DFT results

Boltzmann equation in PET-MAD, on a structure that the potential relaxed and DFT didn't run on Cu1 Ni4 Sc1 Si5 Ti4 (R3m, no. 160), temperature: 300 finished: MLIP-BTE fraction of phonon thermal conductivity arising from intermode tunneling at 300 K = 1.62 %, Γ_4ph/Γ_total of heat-carrying modes (300 K, BTE, ML potential) = 3.2 %, cutoff MFP giving half of the total lattice thermal conductivity at 300 K by the BTE with a machine-learned force field = 64.1 nm, lattice thermal conductivity κa at 300 K (Boltzmann transport, ML potential) = 20.42 W/(m·K), lattice thermal conductivity along the b axis at 300 K from the Boltzmann transport equation with a machine-learning potential = 20.42 W/(m·K), c-axis κ_lat at 300 K from Boltzmann transport with a machine-learned force field = 12.29 W/(m·K)
Boltzmann equation in PET-MAD, on a structure that the potential relaxed and DFT didn't run on VFeRuAl (F-43m), temperature: 300 finished: MLIP-BTE fraction of phonon thermal conductivity arising from intermode tunneling at 300 K = 0.30 %, Γ_4ph/Γ_total of heat-carrying modes (300 K, BTE, ML potential) = 3.9 %, cutoff MFP giving half of the total lattice thermal conductivity at 300 K by the BTE with a machine-learned force field = 73.2 nm, lattice thermal conductivity κa at 300 K (Boltzmann transport, ML potential) = 34.82 W/(m·K), lattice thermal conductivity along the b axis at 300 K from the Boltzmann transport equation with a machine-learning potential = 34.82 W/(m·K), c-axis κ_lat at 300 K from Boltzmann transport with a machine-learned force field = 34.82 W/(m·K)
Boltzmann equation in PET-OMat, on a structure that the potential relaxed and DFT didn't run on F3 Mo1 (Cmcm, no. 63), temperature: 300 finished: MLIP-BTE fraction of phonon thermal conductivity arising from intermode tunneling at 300 K = 11.05 %, Γ_4ph/Γ_total of heat-carrying modes (300 K, BTE, ML potential) = 12.6 %, cutoff MFP giving half of the total lattice thermal conductivity at 300 K by the BTE with a machine-learned force field = 27.1 nm, lattice thermal conductivity κa at 300 K (Boltzmann transport, ML potential) = 3.26 W/(m·K), lattice thermal conductivity along the b axis at 300 K from the Boltzmann transport equation with a machine-learning potential = 2.73 W/(m·K), c-axis κ_lat at 300 K from Boltzmann transport with a machine-learned force field = 4.60 W/(m·K)
Boltzmann equation in PET-MAD, on a structure that the potential relaxed and DFT didn't run on Ag2 Co1 I1 O6 (R-3, no. 148), temperature: 300 finished: MLIP-BTE fraction of phonon thermal conductivity arising from intermode tunneling at 300 K = 20.00 %, Γ_4ph/Γ_total of heat-carrying modes (300 K, BTE, ML potential) = 13.0 %, cutoff MFP giving half of the total lattice thermal conductivity at 300 K by the BTE with a machine-learned force field = 13.5 nm, lattice thermal conductivity κa at 300 K (Boltzmann transport, ML potential) = 2.46 W/(m·K), lattice thermal conductivity along the b axis at 300 K from the Boltzmann transport equation with a machine-learning potential = 2.46 W/(m·K), c-axis κ_lat at 300 K from Boltzmann transport with a machine-learned force field = 2.77 W/(m·K)